Calculated properties

According to BLYP+D3, P substituting for Se (site 4 of 4) in S1 Se1 Sn1 (P3m1, No. 156) (8.33% P) has a highest spin magnetic moment among all atomic sites of 0.430 Bohr magnetons.

According to PBEsol, a neutral La monovacancy (14-fold site) in Ge1 La5 Si2 (Fmmm, No. 69) (32-atom cell) has an electronic density of states near the Fermi level (within about 0.4 eV) of 0.910 states/eV per atom.

At the HSE12s level, the (110) facet of Mg3 Pd4 Ta1 (P4/mmm, No. 123) (10.3 Å film) (remark: doubtful) shows an electronic density of states near the Fermi level (within about 0.2 eV) of 0.388 states/eV per atom.

According to LDA, NaAgZnSnS4 (I-4) has a bulk modulus B of 56 GPa.

According to BLYP, Cd substituting for Tl in O4 P1 Tl1 (Cmcm, No. 63) (1 in 6) (remark: doubtful: it includes the strain energy of another functional's geometry) has an energy of substitution of -0.68 eV.

At the r2SCAN level, Al3 Nb2 Ru6 Ti1 (I4/mmm, No. 139) shows an electronic density of states near the Fermi level (within about 0.4 eV) of 0.475 states/eV per atom.

At the HSE06 level, Cd1 Cu2 Ge1 Se1 Te3 (Cm, No. 8) shows a formation enthalpy of -0.34 eV per atom.

At the SCAN+rVV10 level, a neutral Sc monovacancy (site 3 of 4) in In1 N8 Sc4 Y3 (R3m, No. 160) (48-atom cell) (remark: doubtful: the moment doesn't fit the electron count, so bands are partly filled on this k-mesh) shows a net spin magnetisation per cell of 1.895 Bohr magnetons and a highest spin magnetic moment among all atomic sites of 0.323 Bohr magnetons.

According to PET-OMat-S (machine-learned potential), the (100) facet of Co1 Ta5 (Cmmm, No. 65) (9.1 Å film) has a surface energy σ of 2.17 J/m².

At the HSE06 level, the (010) facet of Al1 Ni5 (Pmmn, No. 59) (11.1 Å film) shows an electronic density of states near the Fermi level (within about 0.2 eV) of 0.259 states/eV per atom, a near-E_F spin polarization of -28.37 % and a highest spin magnetic moment among all atomic sites of 0.832 Bohr magnetons.

At the MACE-MPA-0+D3(BJ) (machine-learned potential) level, a neutral O interstitial in ceria (CeO2) (Fm-3m) (48-atom cell, O-rich) shows an E_form of 1.70 eV.

At the RS-DDH level, F substituting for N (site 2 of 2) in orthorhombic MgSiN2 (1 in 16) shows a computed largest gap near E_F of 4.610 eV and a computed HOMO-LUMO gap of 4.610 eV. Experimentally, undoped MgSiN2 (Pna21) has a band gap of 5.6 eV (X-ray emission and absorption).

According to HSE06, the (110) facet of Ag1 La2 Sc1 (P4mm, No. 99) (15.1 Å film) (remark: doubtful: it includes the strain energy of another functional's geometry) has a surface energy σ of 0.75 J/m².

At the SevenNet-0 (machine-learned potential) level, As1 S5 Sc6 (C2/m, No. 12) shows a bulk modulus B of 81 GPa.

According to r2SCAN+SOC, Pb substituting for Sn in Pd2CuSn (P4/mmm) (1 in 8) (remark: doubtful: it includes the strain energy of another functional's geometry) has an energy of substitution of 0.88 eV.

According to HSE06, the (11-20) facet of Hf1 N2 Zn1 (P3m1, No. 156) (4.8 Å film) has a surface energy σ of 1.77 J/m².

According to HSE06, Al2 Se1 Si1 (I-42d, No. 122) has a bulk modulus B of 66 GPa.

According to r2SCAN, the (11-20) facet of Al3 Cu1 Ni1 (R3m, No. 160) (4.2 Å film) has a mean nearest-neighbour distance of 2.459 Å, a slab thickness between the outermost nuclei of 2.891 Å and a shortest interatomic distance of 2.373 Å.

At the HSE06 level, the (001) facet of Mo1 Si1 Ti1 (Pnma, No. 62) (8.0 Å film) shows a vacuum work function of 4.52 eV.

At the SevenNet-0 (machine-learned potential) level, Ag1 Au1 La6 O12 (C2/m, No. 12) shows a formation enthalpy of -2.69 eV per atom.

According to LDA (VWN), Pd substituting for Nb in Nb1 Rh3 (Pm-3m, No. 221) (12.5% Pd) has an electronic density of states near the Fermi level (within about 0.4 eV) of 0.851 states/eV per atom.

According to r2SCAN+rVV10, Ni7GaP2 (I4/mmm) has an atomic volume of 11.3 Å³/atom.

According to PBEsol, the (001) facet of Ir1 Ru5 Ti6 (Immm, No. 71) (19.4 Å film) has a vacuum work function of 4.53 eV.

According to HSE06, a thin (10-11)-oriented layer of Ag2 Pt1 (about 11 Å thick ({511} on the underlying cubic axes)) has an electronic density of states near the Fermi level (within about 0.2 eV) of 0.293 states/eV per atom.